DFT results

GGA-PBEsol gives Al2 As3 Ga1 (space group #44) (under an applied pressure of 3 GPa) (remark: without LO-TO splitting) a highest Γ-point phonon frequency of 373 cm^-1.